[r2SCAN] V8Ru (I4/mmm), (110) surface, 6.3 Å film (remark: doubtful): density of states within about 0.2 eV of the Fermi level = 1.297 states/eV per atom